Calculated properties

monoclinic CdLiNaO2 [C2/m], (001) in-plane biaxial strain of +2.25%, no out-of-plane cell relaxation
functional: HSEsol
theoretical minimum direct energy gap: 2.373 eV
elastic strain energy: 7.054 meV/atom
mean biaxial stress (tension positive): 3.784 GPa

rhombohedral LuLaCdSiO6 [R3], lattice parameters set to MgLaLuSiO6 values
functional: DD-r2SCANH
theoretical minimum direct energy gap: 7.616 eV